DFT results

a-InGaZnO4, O atom (bonded to 1 In and 2 Ga at 1.82 to 2.19 Å), quenched sample no. 7, free of defects / LAK on r2SCAN geometries (remark: such values missed their lab check; a learned potential made the glass) / quadrupole coupling C_Q of ¹⁷O: 4.63 MHz